First-principles data

HSE06 ΔSCF on r2SCAN geometries gives silicon-site beryllium complexed with carbon-site chlorine (BeSi–ClC) in 4H-silicon carbide (4H polytype, charge +1, on the C site with 4 Si at 1.89 Å and the Si site with 4 C at 1.89 to 1.90 Å, atom: Be with 3 C at 1.80 to 1.81 Å and 1 Cl at 2.25 Å, part of the defect) (remark: such values missed their lab check, which had only other elements) a core-level Be 1s binding-energy shift (relative to Be on Si's site at charge -2) of 1.84 eV.